DFT results

- N16 Ta3 Ti13 (space group #221): DFT-r2SCAN ρ_calc 7.41 g/cc, energy above the lowest-energy combination of other phases 55 meV atom⁻¹, cohesive energy per atom 6.82 eV/atom, DOS at the Fermi level 0.42 per eV per atom
- I1 Mg1 Sb1 Sr1 (space group #156): DFT-r2SCAN ρ_calc 4.06 g/cc, energy above the lowest-energy combination of other phases 83 meV atom⁻¹, cohesive energy per atom 3.07 eV/atom